DFT results

NaSnAlF6 (P1) by PBEsol (remark: doubtful) → average electron effective mass 0.79 m₀
SnGa2MgAs4 (I-42m) by PBEsol → average electron effective mass 0.03 m₀